First-principles data

crystal; space group; functional; states at the Fermi level [per eV per atom]
tetragonal InNi9Mn2; P4/mmm, no. 123; r²SCAN; 0.54
monoclinic Ga2Au8Ca; C2/m, no. 12; r²SCAN; 0.25
monoclinic La6O5N; C2/m, no. 12; r²SCAN; 0.42
rhombohedral Fe8Hf3Ge; R3m, no. 160; r²SCAN; 0.40
orthorhombic IrTaSi; Pnma, no. 62; r²SCAN; 0.17
CuNiTeO6; P42nm; r2SCAN+U; 0.069
hexagonal In9Co2Ba; P6/mmm, no. 191; r²SCAN; 0.18
orthorhombic UPtRbTe3; Cmcm, no. 63; r2SCAN+rVV10; 0.37
rhombohedral Ga4Cu2PdCa; R-3m, no. 166; r²SCAN; 0.31
orthorhombic Zn5Ag4Ca2; Fmmm, no. 69; r²SCAN; 0.44
η6-Sn4Cu5; -; r²SCAN; 0.32
monoclinic Ga3Ag3La; P21/m, no. 11; r²SCAN; 0.37